Simulation summary

When ErLi2NaI6 (C2, No. 5) is calculated with r2SCAN+rVV10, the K0 is 15 GPa. We ran r2SCAN+rVV10 on Ag7Sn (P-6m2) and found that its K0 is 105 GPa. When InVNbC (P-3m1, No. 164) is calculated with GGA-PBEsol, the K0 is 163 GPa. We ran r2SCAN+rVV10 on LaTlTe4 (P4/nbm, No. 125) and found that its K0 is 34 GPa. When monoclinic Cu2SiS3 is calculated with r2SCAN+rVV10, the K0 is 93 GPa. We ran r²SCAN on Ga2Zn15Y2 (R-3m, No. 166) and found that its K0 is 93 GPa. We ran r²SCAN on Sn2AgTe3 (P-3m1, No. 164) and found that its K0 is 50 GPa. We ran r2SCAN+rVV10 on MnNdCsS3 (Cmcm, No. 63) and found that its K0 is 30 GPa. When Al4Sc4O11 (P1, No. 1) is calculated with r2SCAN+rVV10, the K0 is 212 GPa. When Zr5BN4 (I4/m, No. 87) is calculated with r²SCAN, the K0 is 240 GPa. When spinel MgRh2O4 (Fd-3m) is calculated with r2SCAN+U, the K0 is 188 GPa. We ran r²SCAN on GaPdY (Pnma, No. 62) and found that its K0 is 103 GPa.